Simulation summary

substitutional nitrogen impurity (N_O) in amorphous In-Ga-Zn-O of composition In:Ga:Zn = 4:1:1, O position, pre-defect bond distances (Å): 1.98 (Ga), 2.05 (Zn), 2.11 (In), 2.21 (In), EC − EF = 0, ref. ½N2 and ½O2
functional: HISS
remark: a learned potential made the glass; not checked against measurements, and a related check on crystals missed; a single hole may be bound too weakly; one site in one model; may include the glass's own relaxation
formation energy in charge state 0: 5.19 eV